In5N2P2As (R3m), +0.8% (0001) biaxial strain | GGA-PBEsol | density of states N(E) averaged over approximately EF ± 0.2 eV: 0.086 states/eV per atom | strain energy Es: 1.221 meV atom⁻¹ | half-trace of the in-plane stress tensor (compression negative): 1.086 GPa
RbTaF3 (Pm-3m), -0.75% (001) biaxial strain | r²SCAN | density of states N(E) averaged over approximately EF ± 0.2 eV: 1.101 states/eV per atom | strain energy Es: 0.471 meV atom⁻¹ | half-trace of the in-plane stress tensor (compression negative): -0.878 GPa
Cu3Pt (Pmm2) | LDA | density of states N(E) averaged over approximately EF ± 0.2 eV: 0.325 states/eV per atom | average vF: 6.496 10⁵ m/s
Ti3Zn2Ga (Cmmm) | r²SCAN | density of states N(E) averaged over approximately EF ± 0.2 eV: 0.864 states/eV per atom
Mo4ZnGeC2 (P-6m2) | GGA-PBEsol | density of states N(E) averaged over approximately EF ± 0.2 eV: 0.481 states/eV per atom | polycrystalline shear modulus in the Voigt-Reuss-Hill approximation: 109.3 GPa | Hill-averaged Young's modulus: 279.9 GPa | elastic constant C11: 346.6 GPa | elastic constant C12: 114.5 GPa | elastic constant C13: 170.9 GPa
SrCoRuGe2 (I-4m2) | HISS | density of states N(E) averaged over approximately EF ± 0.2 eV: 0.272 states/eV per atom
Nb2Ti2GeSi (P4mm) | HSE06 | density of states N(E) averaged over approximately EF ± 0.2 eV: 0.449 states/eV per atom | polycrystalline shear modulus in the Voigt-Reuss-Hill approximation: 75.06 GPa | Hill-averaged Young's modulus: 197.2 GPa | elastic constant C11: 246.0 GPa | elastic constant C12: 170.9 GPa | elastic constant C13: 99.18 GPa
Hf2Zr2CN3 (Pmmm) | LAK | density of states N(E) averaged over approximately EF ± 0.2 eV: 0.290 states/eV per atom
TiW2Ir (P42/mmc), at the lattice parameters of TiV2Ir | TASK | density of states N(E) averaged over approximately EF ± 0.2 eV: 0.789 states/eV per atom
NbTiRuC (P-6m2) | r²SCAN | density of states N(E) averaged over approximately EF ± 0.2 eV: 0.564 states/eV per atom
LaFe2SbAs (Cmcm) | PBEsol+SOC | density of states N(E) averaged over approximately EF ± 0.2 eV: 0.945 states/eV per atom | maximum spin magnetic moment on a single atom: 1.817 μ_B | largest magnitude of the atomic orbital moment μL: 0.071 μ_B
NiAl4 (R-3m) | HISS | density of states N(E) averaged over approximately EF ± 0.2 eV: 0.271 states/eV per atom
IrAgCuAl (F-43m) | r2SCAN+SOC | density of states N(E) averaged over approximately EF ± 0.2 eV: 0.335 states/eV per atom
TiMo (Imma) | GGA-PBEsol | density of states N(E) averaged over approximately EF ± 0.2 eV: 1.226 states/eV per atom | average vF: 3.322 10⁵ m/s | direction-averaged Drude plasma frequency: 5.437 eV | product of resistivity and electron mean free path, averaged over directions: 6.911 10⁻¹⁶ Ω m²
V2MoFe (Fm-3m), at the lattice parameters of V2CrFe | WC | density of states N(E) averaged over approximately EF ± 0.2 eV: 0.497 states/eV per atom | maximum spin magnetic moment on a single atom: 0.000 μ_B
YVN2 (R-3m) | r2SCAN+SOC | density of states N(E) averaged over approximately EF ± 0.2 eV: 0.505 states/eV per atom | average vF: 2.832 10⁵ m/s
Mo3S5Se (Cm) | r2SCAN+rVV10 | density of states N(E) averaged over approximately EF ± 0.2 eV: 0.413 states/eV per atom
MnCo4Ga3 (R-3m), -3.6% biaxial strain parallel to (0001), zero out-of-plane strain | r2SCAN+rVV10 | density of states N(E) averaged over approximately EF ± 0.2 eV: 0.491 states/eV per atom | spin polarization near EF: 38.93 % | maximum spin magnetic moment on a single atom: 3.145 μ_B | strain energy Es: 49.08 meV atom⁻¹ | half-trace of the in-plane stress tensor (compression negative): -20.70 GPa
Pt2Cu (I4/mmm) | LDA | density of states N(E) averaged over approximately EF ± 0.2 eV: 1.167 states/eV per atom | average vF: 3.630 10⁵ m/s
Co7In (Fm-3m), at the lattice parameters of Rh7In | GGA-PBEsol | density of states N(E) averaged over approximately EF ± 0.2 eV: 1.846 states/eV per atom | spin polarization near EF: -82.61 % | maximum spin magnetic moment on a single atom: 1.926 μ_B
TiAs (titanium arsenide) (P63/mmc), +1.5% [11-20] uniaxial strain | LAK | density of states N(E) averaged over approximately EF ± 0.2 eV: 0.479 states/eV per atom | strain energy Es: 2.133 meV atom⁻¹ | σ (uniaxial, tension positive): 2.433 GPa
Ti2AgAl3 (Cmmm), +1.5% biaxial strain parallel to (010), zero out-of-plane strain | TM | density of states N(E) averaged over approximately EF ± 0.2 eV: 0.503 states/eV per atom | strain energy Es: 5.062 meV atom⁻¹ | half-trace of the in-plane stress tensor (compression negative): 3.858 GPa
ScTaP (P4/nmm) | GGA-PBEsol | density of states N(E) averaged over approximately EF ± 0.2 eV: 0.525 states/eV per atom | elastic constant C11: 190.7 GPa | elastic constant C12: 193.5 GPa | elastic constant C13: 72.54 GPa | elastic constant C33: 302.2 GPa | elastic constant C44: 83.79 GPa
InGaAsSb (P4mm), +1.5% biaxial strain in the (001) plane, other dimensions held | HSE06 | density of states N(E) averaged over approximately EF ± 0.2 eV: 0.325 states/eV per atom | average vF: 8.860 10⁵ m/s | strain energy Es: 4.229 meV atom⁻¹ | half-trace of the in-plane stress tensor (compression negative): 1.569 GPa
Ta2ZrMoP4 (Pmm2), on the lattice of Ta2NbMoP4 | rev-vdW-DF2 | density of states N(E) averaged over approximately EF ± 0.2 eV: 0.272 states/eV per atom
LuCuGe (P63mc) | HISS+SOC | density of states N(E) averaged over approximately EF ± 0.2 eV: 0.081 states/eV per atom
Mn2CoAl (P4mm) | PBEsol+SOC | density of states N(E) averaged over approximately EF ± 0.2 eV: 0.918 states/eV per atom | maximum spin magnetic moment on a single atom: 2.844 μ_B | largest magnitude of the atomic orbital moment μL: 0.042 μ_B
Ti3Ru (Cmcm) | optB88-vdW | density of states N(E) averaged over approximately EF ± 0.2 eV: 1.032 states/eV per atom
FeGa (Pm-3m) | PBEsol+SOC (remark: doubtful: the result may owe much to the strain of another method's geometry) | density of states N(E) averaged over approximately EF ± 0.2 eV: 1.282 states/eV per atom
Pt2CuAl5 (Pm) | optB88-vdW | density of states N(E) averaged over approximately EF ± 0.2 eV: 0.282 states/eV per atom
B2 PdAl (Pm-3m), +3.38% [110]/[001] shear strain | GGA-PBEsol | density of states N(E) averaged over approximately EF ± 0.2 eV: 0.315 states/eV per atom | average vF: 10.38 10⁵ m/s | strain energy Es: 4.671 meV atom⁻¹ | shear stress σs: 3.216 GPa
Cu5In (C2/m) | GGA-PBEsol | density of states N(E) averaged over approximately EF ± 0.2 eV: 0.314 states/eV per atom